Crystal; Symmetry; Case; lab value; Functional; Remark; Result
formation of Ta(CH₃OH)(CH₃O)₂(NH)* from Ta(CH₃O)₃(NH₂)* on the N-terminated (101̄1) facet of ε-phase TaN; -; -; -; optB88-vdW//rev-vdW-DF2; the same calculation in rev-vdW-DF2 missed its lab check; forward barrier E_a,fwd, referenced to the adsorbed reactant 1.24 eV
a-InGaZnO (In:Ga:Zn = 1:2:1); -; "In atom (with a share of the trapped electrons; neighbours O at 2.08, 2.17, 2.34 and 2.34 Å; nearest metal In at 2.73 Å; 3.35 Å from the defect) at an O vacancy holding one H (charge -1; as H on metal; the missing O was bonded to 1 Ga and 3 Zn; nearest metals Zn at 1.7 Å, Zn at 1.8 Å, Zn at 2.3 Å, Ga at 2.8 Å and In at 3.5 Å)"; -; HSE06 ΔSCF on r2SCAN geometries; "not checked against measurements; a learned potential made the glass; metals trap two of the electrons, and in HSE06 such forms are almost never as stable as charge +1; without the cell's charged background, about 0.2 eV higher per unit of positive charge"; ΔE_B(In 3d) with respect to the pristine-film In average -0.57 eV
amorphous ternary oxide containing gallium and zinc in a mole ratio of 1 to 1; -; "O atom (bonded to 2 Ga and 1 Zn; 3.26 Å from the defect) at interstitial H (charge -1; as H on metal; nearest metals Ga at 1.6 Å, Ga at 2.2 Å, Ga at 3.0 Å, Zn at 3.1 Å and Zn at 3.3 Å)"; -; LAK on r2SCAN geometries; "such values missed their lab check; a learned potential made the glass; usually not the lowest form at this charge"; NQCC C_Q for ¹⁷O 5.36 MHz
S/Ir(111) with 11.8 S atoms nm⁻² adsorbed on the originally clean surface; -; reaction S(g) → S(surface), 0.76 nm² cell; -; rev-vdW-DF2//r2SCAN+rVV10; "r2SCAN+rVV10 missed its lab check; a rebuilt layer, which a real surface needn't reach"; mean reaction energy between zero coverage and this coverage -4.24 eV
amorphous MoO₃, OH coverage 4.1 nm⁻² (native MoOx model); -; reaction O-H* + MoOF4 → O-MoOF3* + HF, 1.46 nm² cell; -; ωB97M-V//r2SCAN+rVV10; "not checked against measurements; one patch of a glass that a learned potential made; other bonds change too; the product isn't quite the equation's"; reaction energy from the separated reactants to the separated products 0.43 eV
4H-silicon carbide; -; O-C pair (Oᵢ–Cᵢ), 4H polytype, charge -1, spin 1/2, about Cs symmetry, nucleus: C with 4 Si at 1.83 to 1.94 Å, 3.13 Å from the atom with the most spin, mean of 2 alike; -; HSE06; -; "isotropic HFCC for ¹³C 23.8 MHz; dipolar ¹³C hyperfine coupling constant T (A∥ = a_iso + 2T) 2.38 MHz; N↑ − N↓ in the atom's Voronoi cell 0.022 electrons; integrated s spin density inside the atomic PAW sphere 0.004 electrons; spin-up minus spin-down p occupation in the atom's PAW sphere 0.012 electrons"
amorphous indium zinc oxide (In:Zn = 2:1 in atomic ratio) with interstitial hydrogen; -; 168-atom sample no. 4; -; HISS; "a learned potential made the glass; the activation energy is too high, to judge by measurements"; long-range migration barrier from the lowest-energy site, charge state +1 1.36 eV
In₄AsP₃; P4̄3m; interstitial Ti (Tiᵢ), an ordered alloy; -; HSE06; "a lower state may be missing; a charge may not be stable; a further charge may be stable; this method missed its lab check"; highest stable charge state 4 e
diamond cubic silicon; -; Te on a lattice site (Te_Si), charge +1, 1 unpaired electron, no free-carrier scattering, 1e20 defects/cm³; -; PBEsol (partly with r2SCAN force constants) + T-matrix and Boltzmann transport; "the same calculation in r2SCAN missed its lab check on dopants that give free carriers; leaves out scattering by the defect's spin or reorientation; from a small supercell, whose images affect the defect strongly; sensitive to a small gap between the defect's levels"; "phonon thermal conductivity at room temperature with the defect's mass mismatch but unchanged force constants 62.5 W m⁻¹ K⁻¹; lattice thermal conductivity at room temperature with defect scattering from force-constant changes only 81.6 W m⁻¹ K⁻¹"
BHF₂(ads) on Mo(111); -; -; -; r2SCAN+rVV10//rev-vdW-DF2; the same calculation in rev-vdW-DF2 missed its lab check; "adsorption energy (negative values indicate binding) -1.45 eV; formation energy (gas-phase references: HF, BH₃, H₂) -4.46 eV"
α-gallium oxide; -; averaged over directions; Ga2O3 (β, C2/m): thermal conductivity = 21 W/(m K); PBEsol (partly with r2SCAN force constants) + Boltzmann transport (3- and 4-phonon and isotope scattering); not checked against measurements; "phonon thermal conductivity at 200 K 26.3 W m⁻¹ K⁻¹; phonon thermal conductivity at room temperature 15.3 W m⁻¹ K⁻¹; phonon thermal conductivity at 400 K 10.9 W m⁻¹ K⁻¹; phonon thermal conductivity at 600 K 7.04 W m⁻¹ K⁻¹"
reaction [Pt(NH₃)₃(H₂O)]²⁺ + NH₃ ⇌ [Pt(NH₃)₄]²⁺ + H₂O in aqueous solution; -; -; -; ωB97M-V/SMD//B3LYP-D4 with no outer waters; "this method missed its lab check; the method's mean absolute error on like measurements is 8.1 log units"; "log10 K_assoc at T = 25 °C 11.7; standard molar Gibbs energy of reaction at 25 °C -66.8 kJ mol⁻¹"
Zr5Pb3Te; P63/mcm; r2SCAN structure; -; r2SCAN + Boltzmann transport with a constant mean free path; "this method missed its lab check; the bands' parts of the mean Hall coefficient nearly cancel, so unequal scattering could change even its sign"; "weak-field ordinary Hall coefficient at 295 K with the magnetic field along the a axis 18.2 ×10⁻¹⁰ m³/C; low-field ordinary R_H (295 K, H ∥ c) -20.5 ×10⁻¹⁰ m³/C; ordinary Hall coefficient R_0 in the weak-field limit at 295 K, averaged over directions (negative for electron-like carriers) 5.26 ×10⁻¹⁰ m³/C"
bare HfO₂(001) (monoclinic, rearranged, 0.9 HBr adsorbed per nm²); -; 1.05 nm² cell; -; r2SCAN+rVV10; -; "mean Bader charge before modification of surface Hf bonded to 1 Br of the added atoms 2.66 e; mean Bader charge of surface Hf bonded to 1 added Br, after modification 2.66 e; ⟨d(Hf–O)⟩ of the intact back bonds before modification for surface Hf bonded to 1 of the added Br atoms 2.083 Å; final mean length of surviving Hf–O back bonds at surface Hf coordinated by 1 added Br 2.123 Å"
H atom transfer from adsorbed HN(CH₃)₂ to the Si-terminated C54-TiSi₂(111) surface, leaving N(CH₃)₂*; -; -; -; harmonic transition-state theory on rev-vdW-DF2; this method missed its lab check on barriers; "decadic logarithm of the forward rate coefficient in s⁻¹ at 200 °C 5.1; decadic logarithm of the forward rate coefficient in s⁻¹ at 300 °C 6.4; decadic logarithm of the forward rate coefficient in s⁻¹ at 400 °C 7.3; log10 of the backward rate constant in site⁻¹ s⁻¹ at 300 °C and unit coverages 4.2; log₁₀ of the surface reaction probability per collision from the gas phase at 300 °C -2.5"
unimolecular decomposition AlH₂(PH₃)⁻ → H⁻ + AlH(PH₃) in vacuum; -; -; -; ωB97M-V//ωB97X-D3(BJ); not checked against measurements; D(0 K) 2.36 eV
bare Ru(0001); -; "reaction HfCp(NMe2)3 → C11H22HfN3* + H* (by C-H scission; HfCp(NMe2)3 = (cyclopentadienyl)tris(dimethylamido)hafnium) at a full inhibitor layer of trimethoxy(propyl)silane (bound by Si(nPr)(OMe)3 → SiC6H15O3* + ½ H2; 1.9 per nm²), less one molecule per cell,, 1.57 nm² cell, gas at 10 Pa"; -; transition-state theory on optB88-vdW//r2SCAN+rVV10; "not checked against measurements; with estimated vibrations"; "Arrhenius activation energy for reaction from the adsorbed state (250 °C) 0.58 eV; lg(k/s⁻¹) for the reaction starting from the adsorbed state, 250 °C 7.5; log10(k_rev/s⁻¹) at 250 °C 6.0; lg of the reactive collision probability at the surface at 250 °C 0.0"
near-interface oxygen vacancy at the Al₂O₃/In₀.₅Ga₀.₅As(001) interface with cation termination; -; 0.1 Å into the In0.5Ga0.5As from interface 1, the upper cation-terminated (001) face of In0.5Ga0.5As against Al2O3, total charge 0, reaction: the O vacancy + H2 → 2 H on its cations; -; r2SCAN + harmonic transition-state theory; "one path at one site in one model; an end point may not be fully relaxed; only H's modes are counted; no tunnelling; not checked against measurements"; "factor by which the forward reaction is faster with hydrogen than with deuterium at 125 °C 3.0; factor by which the forward reaction is faster with hydrogen than with deuterium at 400 °C 2.4"
gas-phase dissociative ionization e⁻ + LaCp → La + Cp⁺ + 2 e⁻; -; -; -; r2SCAN-D4//ωB97X-D3(BJ); "not checked against measurements; a ground state's spin is unsure; an atom's spin-orbit lowering may be too small"; thermochemical threshold E_th(0 K) 12.18 eV
CH₃NCH* ⟶ CH₃NC* + H* dissociation on the mixed Ru/Si-terminated (110) facet of RuSi (CsCl type); -; -; -; harmonic transition-state theory on RPBE//rev-vdW-DF2; -; "decadic logarithm of the forward rate coefficient in s⁻¹ at 200 °C 1.7; decadic logarithm of the forward rate coefficient in s⁻¹ at 300 °C 3.7; decadic logarithm of the forward rate coefficient in s⁻¹ at 400 °C 5.1; log10 of the backward rate constant in site⁻¹ s⁻¹ at 300 °C and unit coverages -0.3"
CoAl; Pm-3m; C trapped at a vacancy of Al, C next to 4 Co and 1 Al; -; PBEsol on rescaled r2SCAN geometries; "not checked against measurements; run without spin, though r2SCAN would give the crystal moments"; "ZPE-uncorrected E_bind(C_i–vacancy) with attraction taken as positive 2.49 eV; C–vacancy binding energy (relative to interstitial C, positive for attraction, with r2SCAN ZPE correction) 2.52 eV"
SiO₂(101) surface (α-cristobalite) bearing 4.9 OH/nm² as single silanols; -; reaction O-H* + MoOCl4 → O-MoOCl3* + HCl (first ligand exchange), 1.63 nm² cell; -; ωB97M-V//r2SCAN+rVV10 with a CCSD(T) cluster correction; not checked against measurements; ΔE_des of the gaseous product 0.61 eV
Ni2Al3; P-3m1; (0001) surface, D513 structure, 19.4 Å slab, relaxed in the 1×1 cell, cut between atomic planes 1.44 Å apart, with Al outermost on both sides; -; r2SCAN; -; vacuum work function 4.33 eV
reaction Rh(C2H4)2(acac)* → Rh(C2H4)(acac)* + C2H4* on Rh(211); -; acac: acetylacetonate; -; RPBE//rev-vdW-DF2; DFT didn't follow the whole path; "forward barrier E_a,fwd, referenced to the adsorbed reactant 0.38 eV; transition-state energy relative to the gas-phase reactant 0.35 eV"